Calculated properties

## 3C-silicon carbide, Sn atom occupying a C lattice site (Sn$_{C}$), neutral charge state
r²SCAN results
distance from Sn to Si (the 4 nearest Si): 2.28 Å
stretching force constant between Sn and Si (the 4 nearest Si): 17.8 eV/Å²